Computed values

1. Co2CuPtPd2Si6 (space group Pm): DFT-r2SCAN mean Pd-site bond distance (CN = 8) 2.597 angstrom